Computed values

We ran HSE06 + SOC on silver bismuth telluride (AgBiTe2) [R-3m] and found that its undoped electrical conductivity over relaxation time at 300 K is 0.28 ×10¹⁸ per Ω m s, its undoped electrical conductivity over relaxation time at 600 K is 4.3 ×10¹⁸ per Ω m s and its undoped electrical conductivity over relaxation time at 900 K is 14 ×10¹⁸ per Ω m s.

When OsSbSe [P2_1/c] is calculated with HSE06 + SOC, the undoped electrical conductivity over relaxation time at 900 K is 0.00062 ×10¹⁸ per Ω m s.

When Ba2SiTe4 [P2_1/m] is calculated with HSE06 + SOC, the intrinsic conductivity normalised by the scattering time τ along the axis of highest σ at 900 K is 0.00060 ×10¹⁸ per Ω m s, the undoped electrical conductivity normalised by relaxation time τ (second principal axis, 900 K) is 0.00018 ×10¹⁸ per Ω m s and the smallest principal value of intrinsic σ/τ at 900 K is 8.1e-05 ×10¹⁸ per Ω m s.

When ZnAlSbTe [R3m] is calculated with HSE06 + SOC, the undoped electrical conductivity over relaxation time at 900 K is 6.8e-05 ×10¹⁸ per Ω m s.

When GaRhS3 [Pnma] is calculated with r²SCAN + SOC, the undoped electrical conductivity over relaxation time at 900 K is 0.00043 ×10¹⁸ per Ω m s.

When Ba3CrN3 [P6_3/m] is calculated with HSE06 + SOC, the a-axis electrical conductivity per relaxation time σ/τ of the undoped material at 300 K is 2.0 ×10¹⁸ per Ω m s, the a-axis electrical conductivity per relaxation time σ/τ of the undoped material at 600 K is 2.0 ×10¹⁸ per Ω m s, the a-axis electrical conductivity per relaxation time σ/τ of the undoped material at 900 K is 2.1 ×10¹⁸ per Ω m s, the σcc/τ at zero doping and T = 300 K is 99 ×10¹⁸ per Ω m s, the σcc/τ at zero doping and T = 600 K is 100 ×10¹⁸ per Ω m s and the σcc/τ at zero doping and T = 900 K is 100 ×10¹⁸ per Ω m s.

When monoclinic zinc diarsenide is calculated with HSE06 + SOC, the undoped electrical conductivity over relaxation time at 600 K is 0.00063 ×10¹⁸ per Ω m s and the undoped electrical conductivity over relaxation time at 900 K is 0.022 ×10¹⁸ per Ω m s.

We ran HSE06 + SOC on Cu2HgGeSeS3 [Cm] and found that its intrinsic conductivity normalised by the scattering time τ along the axis of highest σ at 600 K is 0.00048 ×10¹⁸ per Ω m s, its intrinsic conductivity normalised by the scattering time τ along the axis of highest σ at 900 K is 0.019 ×10¹⁸ per Ω m s, its undoped electrical conductivity normalised by relaxation time τ (second principal axis, 600 K) is 0.00043 ×10¹⁸ per Ω m s, its undoped electrical conductivity normalised by relaxation time τ (second principal axis, 900 K) is 0.019 ×10¹⁸ per Ω m s, its smallest principal value of intrinsic σ/τ at 600 K is 0.00040 ×10¹⁸ per Ω m s and its smallest principal value of intrinsic σ/τ at 900 K is 0.017 ×10¹⁸ per Ω m s.

When HgAs2O6 [P-31m] is calculated with r²SCAN + SOC, the undoped electrical conductivity over relaxation time at 900 K is 0.0022 ×10¹⁸ per Ω m s.

We ran r²SCAN + SOC on Sc2SnTe4 [C2/m] (remark: The undoped crystal's own electrons and holes change the coefficient by 10 μV/K or more up to 10¹⁹ per cm³ at 300 K, up to 10²⁰ at 600 K and up to 10²⁰ at 900 K, and the second set's often at heavier doping and lower temperature too. Those values, of which some even have their sign reversed, hang on the gap, and on giving electrons and holes the same relaxation time. r2SCAN usually makes a gap too narrow. HSE06 gives these bands a gap of 0.27 eV) and found that its intrinsic conductivity normalised by the scattering time τ along the axis of highest σ at 300 K is 1.3 ×10¹⁸ per Ω m s, its intrinsic conductivity normalised by the scattering time τ along the axis of highest σ at 600 K is 4.3 ×10¹⁸ per Ω m s, its intrinsic conductivity normalised by the scattering time τ along the axis of highest σ at 900 K is 8.1 ×10¹⁸ per Ω m s, its undoped electrical conductivity normalised by relaxation time τ (second principal axis, 300 K) is 0.77 ×10¹⁸ per Ω m s, its undoped electrical conductivity normalised by relaxation time τ (second principal axis, 600 K) is 3.3 ×10¹⁸ per Ω m s and its undoped electrical conductivity normalised by relaxation time τ (second principal axis, 900 K) is 7.3 ×10¹⁸ per Ω m s.

When Cu9SbAs2S12 [I-42m] is calculated with HSE06 + SOC, the undoped electrical conductivity over relaxation time at 300 K is 1.5e-05 ×10¹⁸ per Ω m s, the undoped electrical conductivity over relaxation time at 600 K is 0.019 ×10¹⁸ per Ω m s and the undoped electrical conductivity over relaxation time at 900 K is 0.25 ×10¹⁸ per Ω m s.

We ran r²SCAN + SOC on montroydite (HgO) [Pnma] and found that its a-axis electrical conductivity per relaxation time σ/τ of the undoped material at 900 K is 0.0028 ×10¹⁸ per Ω m s, its σbb/τ at zero doping and T = 900 K is 0.0019 ×10¹⁸ per Ω m s and its σcc/τ at zero doping and T = 900 K is 0.00097 ×10¹⁸ per Ω m s.